β-Ga₂O₃ / perturbation theory (r2SCAN) / electronic contribution to the dielectric constant as entered in AMSET 3.8